| Crystal | Space group | Case | Functional | Remark | Substitution energy [eV] |
|---|---|---|---|---|---|
| BP | #119 | substitutional Be impurity at the B site, biaxial ε∥ = +1.5% on (001), doping level 1/16 | MACE-MPA-0 (machine-learned potential) | - | 0.74 |
| Cu2O | Pn-3m | P substituting for O, 1 in 8 | SevenNet-0 (machine-learned potential) | - | 1.89 |
| rock-salt TiN | Fm-3m | O substituting for N, 1 in 16 | PBE | doubtful: it includes the strain energy of another functional's geometry | -1.71 |
| ordered Rb0.5Na0.5HO | #6 | substitutional Ag impurity at the Na site, 1/6 substitution | PET-OMat-S+D3(BJ) (machine-learned potential) | - | 2.01 |
| Al2CuS4 | - | substitutional Ge impurity at the Al site (4-fold site) in a sheet, 1/8 substitution | PBEsol | - | 1.90 |
| Ti2PdZn | P4mm | In substituting for Zn, 1 in 8 | PBE | - | 0.29 |
| Cd8S5Se3 | P3m1 | Br substituting for S (site 3 of 5), 1 in 15 | r2SCAN | - | 0.80 |
| MoC | #194 | substitutional Sn impurity at the Mo site, 1/18 substitution | PET-OMAD-S (machine-learned potential) | - | 4.25 |
| CrB-type CaSi | - | substitutional Sb impurity at the Si site, 1/16 substitution | r2SCAN | doubtful: it includes the strain energy of another functional's geometry | -0.13 |
| ordered TiPtSi0.5Ge0.5 | #115 | substitutional Ir impurity at the Pt site, 1/8 substitution | LDA | doubtful: it includes the strain energy of another functional's geometry | 0.69 |
| ordered Sn0.5Ge0.5S0.5Se1.5 | #156 | substitutional Bi impurity at the Sn site, biaxial ε∥ = -1.6% on (0001), doping level 1/4 | r2SCAN | doubtful: it includes the strain energy of another functional's geometry | 1.43 |
| AuNaF4 | #140 | substitutional Sn impurity at the Au site, 1/4 substitution | PBE | doubtful | -4.98 |